At the r2SCAN meta-GGA level, MgFeB4 (Cmmm) shows an elastic constant (C44) of 130 GPa, an elastic constant (C55) of 153 GPa and an elastic constant (C66) of 162 GPa.

According to r2SCAN meta-GGA, tetragonal Ga₄Ti₃ (I4/mmm, #139) has an energy of formation of -0.46 eV per atom.

According to r2SCAN meta-GGA, tetragonal In₄Mg (I4/m, #87) has a plasma frequency of 8.42 eV, a rms Fermi velocity of 13.0 ×10⁵ m/s, a resistivity times mean free path of 9.60 ×10⁻¹⁶ Ω m², a lowest plasma frequency of 8.27 eV, a highest plasma frequency of 8.73 eV and a resistivity times mean free path along best axis of 9.19 ×10⁻¹⁶ Ω m².

At the r2SCAN meta-GGA level, ZrRhCuSn (F-43m) shows a colour CIELAB (L*) of 75, a colour CIELAB (a*) of -2, a colour CIELAB (b*) of 0.00 and a colour CIELAB (C*) of 2.